First-principles data

r2SCAN+rVV10 predicts that an O atom (bonded to C) of intact adsorbed CO on CoSi2(111) (bare, Si-Co-Si termination) (coverage 0.91 per nm²) has an O–C bond length of 1.15 Å and a perpendicular height above the outermost heavy atom of the adsorbate-free substrate of 2.6 Å.

r2SCAN+rVV10 predicts that an O atom (in C2H3O2; bonded to C, and to Hf of the surface) of reacted acetic acid (split into C2H3O2 (on Hf) and H (on O)) on HfO2(001) (monoclinic, hydroxylated, bridging OH at 7.6 nm⁻²) (coverage 0.95 per nm²) (remark: other products may be lower) has an O–C bond length of 1.28 Å, an O–Hf bond length to the surface of 2.16 Å and a perpendicular height above the outermost heavy atom of the adsorbate-free substrate of 0.9 Å.

r2SCAN+rVV10 predicts that an O atom (bonded to C, and to Mo of the surface) of intact adsorbed RuCpEt(CO)2 on clean Mo(110) (coverage 0.89 per nm²) has an O–C bond length of 1.26 Å, an O–Mo bond length to the surface of 2.18 Å and a perpendicular height above the outermost heavy atom of the adsorbate-free substrate of 2.2 Å.

r2SCAN+rVV10 gives an O atom (in C9H21HfO3; bonded to C and Hf; accepting an H bond from O; one of 3 alike) of the adsorbed product of the step O-H* + Hf(OiPr)4 → O-Hf(OiPr)3* + iPrOH on α-cristobalite SiO2(101) with 4.9 single silanols per nm² (coverage 0.61 per nm²) (remark: the product may have lower forms) an O–C bond length of 1.43 Å, an O–Hf bond length of 1.99 Å, a H···acceptor distance of the hydrogen bond accepted from O of 1.77 Å and a perpendicular height above the outermost heavy atom of the adsorbate-free substrate of 1.4 Å.

r2SCAN+rVV10 predicts that an O atom (in C5H8O2; bonded to C, and to Si of the surface; accepting an H bond from O) of reacted acetylacetone (enol) (inserted into a surface Si-Si bond) on Si(100)-(2×1) with one OH and one H coadsorbed on each dimer in a non-alternating arrangement along the row (coverage 0.85 per nm²) (remark: other products may be lower) has an O–C bond length of 1.44 Å, an O–Si bond length to the surface of 1.65 Å, a H···acceptor distance of the hydrogen bond accepted from O of 1.76 Å and a perpendicular height above the outermost heavy atom of the adsorbate-free substrate of -0.2 Å.

r2SCAN+rVV10 gives an O atom (bonded to C and Pt; one of 4 alike) of gaseous bis(acetylacetonato)platinum (Pt(acac)2) (isolated molecule) an O–C bond length of 1.28 Å and an O–Pt bond length of 1.98 Å.

r2SCAN+rVV10 predicts that an O atom (bonded to C, and to Cu of the surface) of intact adsorbed benzaldehyde on clean Cu(111) (coverage 1.14 per nm²) has an O–C bond length of 1.27 Å, an O–Cu bond length to the surface of 2.03 Å and a perpendicular height above the outermost heavy atom of the adsorbate-free substrate of 2.1 Å.

r2SCAN+rVV10 predicts that an O atom (in C4H12HfO4; bonded to C and Hf; accepting an H bond from N) of reacted Hf(OMe)4 (turned into C4H12FHfO4 (with F from the slab, on Si)) on β-Si3N4(0001) with 6.0 F and 6.0 NH per nm² (coverage 0.67 per nm²) (remark: other products may be lower) has an O–C bond length of 1.40 Å, an O–Hf bond length of 1.91 Å, a H···acceptor distance of the hydrogen bond accepted from N of 2.11 Å and a perpendicular height above the outermost heavy atom of the adsorbate-free substrate of 1.6 Å.

r2SCAN+rVV10 gives an O atom (in CO; bonded to C) of reacted W(CO)6 (split into C5O5W (on Co) and CO (on Co)) on bare Co(0001) (coverage 1.19 per nm²) (remark: other products may be lower) an O–C bond length of 1.15 Å and a perpendicular height above the outermost heavy atom of the adsorbate-free substrate of 3.0 Å.

r2SCAN meta-GGA predicts that an oxygen–oxygen defect pair (O_i–O_i) in 4H-carborundum [P63mc] (4H polytype, charge -2, Cs symmetry) has an O-C bond distance at the defect site of 1.435 Å, a d_avg(O–Si) for the defect O nearest to Si (2 Si neighbors) of 1.778 Å and a total magnetic moment (spin contribution) of 0 Bohr magnetons.

r2SCAN+rVV10 predicts that an O atom (in CO; bonded to C) of reacted Mo(CO)6 (split into C5MoO5 (on Al and Ru) and CO (on Al and Ru)) on clean (110) surface of RuAl (coverage 1.00 per nm²) (remark: other products may be lower) has an O–C bond length of 1.18 Å and a perpendicular height above the outermost heavy atom of the adsorbate-free substrate of 2.6 Å.

r2SCAN+rVV10 gives an O atom (bonded to C, and to Al of the surface) of intact adsorbed RuCpEt(CO)2 on amorphous Al2O3 with 7.2 OH per nm² (coverage 0.90 per nm²) (remark: one small patch, and a learned potential made the glass; the surface is metastable, as it has a lower form) an O–C bond length of 1.17 Å, an O–Al bond length to the surface of 2.20 Å and a perpendicular height above the outermost heavy atom of the adsorbate-free substrate of 0.1 Å.